When La2CoNiO6 (R-3) (+2.4% shear strain between [11-20] and [1-100]) is calculated with r²SCAN, the net magnetic moment is 0.3 μB/atom.
When VNiIrPt (Pmmm) is calculated with r²SCAN (remark: doubtful), the lowest optical phonon at the zone centre (negative if imaginary) is 99.78 cm⁻¹.
We ran GGA-PBEsol on Cu2Zr3Hf (P4mm) and found that its computed band gap is 0.0 eV.
When TiWCN (Pmn21) is calculated with PET-OMAD-S (machine-learned potential), the bulk modulus is 293 GPa.
We ran r²SCAN on YN2 (C2/c) and found that its phonon-limited resistivity at 300 K is 39 μΩ cm.
We ran TPSS on SrH2CdO2Cl2 (P3m1) and found that its mean electron effective mass is 0.47 m_e.
When NaBO2 (I-42d) (on the lattice of AgBO2) is calculated with r²SCAN, the computed band gap is 6.2 eV.
When ZnPt2ScLa (I-4m2) (+3% biaxial strain in the (001) plane, other dimensions held) is calculated with r²SCAN+SOC, the density of states within about 0.2 eV of the Fermi level is 0.688 states/eV per atom, the energy relative to the unstrained cell is 24.82 meV/atom and the mean in-plane stress, positive in tension is 5.910 GPa.
When ScAlN2 (C2/m) is calculated with GGA-PBEsol (remark: without LO-TO splitting), the highest zone-center phonon frequency is 760 cm-1.
We ran PET-OMat-S (machine-learned potential) on IrAsTe (P2_13) and found that its volume is 20 Å³/atom.
When Zr3GeO8 (I-42m) (+2% biaxial strain in the (110) plane, other dimensions held) is calculated with r²SCAN, the static dielectric constant is 25.
When Sn3Ge5 (P-4m2) is calculated with rSCAN, the density of states within about 0.2 eV of the Fermi level is 0.029 states/eV per atom.
We ran mTASK on CuLuSi (P6_3mc) (+2% biaxial strain in the (0001) plane) and found that its density of states within about 0.2 eV of the Fermi level is 0.112 states/eV per atom.
We ran HSE06+D3(BJ) on ZrHf4S6Se4 (P3m1) and found that its computed band gap is 1.3 eV.
We ran PBE0 on Au2MgF8 (C2/m) (-4.5% biaxial strain in the (001) plane, other dimensions held) and found that its computed smallest direct gap is 4.618 eV.
When Cd2ZnC3N6 (C2/m) is calculated with r²SCAN (remark: without LO-TO splitting), the highest zone-center phonon frequency is 2049 cm-1.
When PtRhIrTi (Pmmm) is calculated with r²SCAN, the volume is 14 Å³/atom.
When Ga7N5As2 (R3m) is calculated with PET-MAD-S 1.6 (machine-learned potential), the volume is 15 Å³/atom.
When Ir2ZrCa (P4/mmm) is calculated with optB86b-vdW, the formation energy is -0.7 eV/atom.
We ran TM on Ge3Si (P3m1) and found that its computed smallest direct gap is 0.230 eV.
When TiZrS3Se (Cm) is calculated with rVV10, the volume is 22 Å³/atom.
When ScSbO3 (C2/m) is calculated with SevenNet-0+D3(BJ) (machine-learned potential) (remark: without LO-TO splitting), the highest zone-center phonon frequency is 557 cm-1.
When Nb5Zn (P-62m) is calculated with r²SCAN, the resistivity times mean free path, ρλ (along c) is 8.964 10⁻¹⁶ Ω m².
We ran GGA-PBEsol on PtSn2HfS8 (C2/m) and found that its lowest optical phonon at the zone centre (negative if imaginary) is -67.90 cm⁻¹.